DFT results

r²SCAN with HSE06's shift gives amorphous Al62Ti26Sr12 oxide (remark: a learned potential made the glass) a calculated Tauc bandgap Eg of 4.50 eV and a refractive index at a wavelength of 633 nm of 1.878. r²SCAN with HSE06's shift predicts that amorphous zinc tungsten aluminum oxide (Zn0.72W0.17Al0.11O1.395) (remark: a learned potential made the glass) has a refractive index at a wavelength of 633 nm of 2.006.